Simulation summary

Compound, Symmetry, Functional, Bulk modulus [GPa]
monoclinic Ca-Pd-Sn compound Ca2Pd2Sn3, C2/m, r2SCAN, 70
tetragonal calcium ruthenium gold nitride (Ca2RuAuN), P4/mmm, r2SCAN, 89
orthorhombic Mn-Ni-Pt compound Mn2NiPt6, Fmmm, r2SCAN, 217
hexagonal Zr-Cu-Zn compound ZrCu2Zn3, P6/mmm, r2SCAN, 132
triclinic copper manganese oxide (Cu5Mn2O10), P-1, r2SCAN+U, 68
monoclinic lanthanum nickel indium germanide (La4Ni2InGe4), C2/m, r2SCAN, 78
Pt5PbSi, P4/mmm, r2SCAN, 200
monoclinic Y-Cu-Ga compound Y2Cu3Ga2, C2/m, r2SCAN, 91
hexagonal La-Ni-Pt-In compound La3NiPt2In3, P-62m, r2SCAN, 86
Co2GaAl, P4/mmm, r2SCAN, 176
orthorhombic magnesium cobalt ruthenium phosphide (Mg2CoRuP2), Ibam, r2SCAN, 128
Ni6AsTe2, I4mm, r2SCAN, 112
orthorhombic barium platinum germanide (BaPt2Ge2), Cmcm, r2SCAN, 64
tetragonal calcium copper silver phosphide (Ca2Cu3AgP4), P-4m2, r2SCAN, 96
rhombohedral Ca-Y-Zn compound CaY2Zn9, R-3m, r2SCAN, 74
monoclinic yttrium ruthenium zinc carbide (Y2Ru2Zn2C), C2/m, r2SCAN, 116
orthorhombic Ti3GeN, Cmcm, r2SCAN, 180
rhombohedral Ba-Rh-Zn-In compound BaRhZnIn, R3m, r2SCAN, 52
C12H8B2Br2O2, P21/c, r2SCAN+rVV10, 14
orthorhombic Sc5Sb4Se, Immm, r2SCAN, 73
CaSn4Se5, Immm, r2SCAN+rVV10, 53
monoclinic Cu2Ag2TeO6, C2/m, r2SCAN, 56
hexagonal rhodium iridium zinc germanide (RhIrZn4Ge2), P-6m2, r2SCAN, 145
Zr8Fe2Zn, C2/m, r2SCAN, 92